Calculated properties

With rev-vdW-DF2, we obtain for the transition state for diffusion of O into the Sc-terminated ScSi(010) surface (axes c < a < b, the most weakly bound atom of an adsorbed layer of 5.2 O atoms/nm² (3 per cell), with the others left on the surface, between its most stable site up to 2.15 Å deep and that 2.15 to 4.3 Å deep) (remark: the saddle leads to a state with a displaced host atom) a largest displacement of a host atom (in the cell, from all its O atoms together) of 0.86 Å and a strain energy of the host lattice (in the cell, from all its O atoms together) of 1.31 eV. Calculations on B absorbed interstitially beneath the Si/Ti mixed-terminated (131) surface of C54-type TiSi2 (cell axes ordered a < b < c, 1.4 B/nm², most stable subsurface site (2.15–4.3 Å)) with rev-vdW-DF2 yield a largest displacement of a host atom of 0.32 Å and a strain energy of the host lattice of 1.08 eV. With rev-vdW-DF2, we obtain for atomic boron on Cu(110) (lowest-energy site at a coverage of 1.8 B/nm²) a largest displacement of a host atom of 0.26 Å and a strain energy of the host lattice of 0.32 eV. With rev-vdW-DF2, we obtain for the transition state for H penetration into the W(110) surface (the least strongly bound of 10.5 H/nm² adsorbed atoms (6 per cell), the others staying on the surface, on the path between its preferred site in the top 2.15 Å and its preferred site 2.15 to 4.3 Å below the surface) a largest displacement of a host atom (in the cell, from all its H atoms together) of 0.11 Å.